DFT results

Calculations on Cu3Au-type CrPt₃ with DFT-PBEsol yield a net magnetization of 0.66 μB/atom. In the lab, CrPt3 (Pm-3m) shows a saturation moment per atom of 0.545 μB (Cu3Au type, 0 K, ordered state). With vdW-DF-cx, we obtain for jacobsite (manganous ferrite) a net magnetization of 0.71 μB/atom. In the lab, it shows a saturation moment per atom of 0.693 μB (spinel). Calculations on T′-neodymium copper oxide with revPBE (remark: 4f moments left out) yield a net magnetization of 0.00 μB/atom. With r2SCAN0, we obtain for C15 LaRh2 in Fd-3m a net magnetization of 0.00 μB/atom. Calculations on Sc₂Co in I4/mcm with HSE06+D3 (remark: in its own antiferromagnetic order) yield a net magnetization of 0.00 μB/atom. With r2SCAN+U, we obtain for thortveitite-type dimanganese diphosphate (remark: in its own antiferromagnetic order) a net magnetization of 0.00 μB/atom. Calculations on CuCrO2 in R-3m with r2SCAN+U (remark: in its own antiferromagnetic order) yield a net magnetization of 0.00 μB/atom. Calculations on Fe₂BP₃O₁₂ in P6₃/m with rev-vdW-DF2 (remark: in its own antiferromagnetic order) yield a net magnetization of 0.00 μB/atom.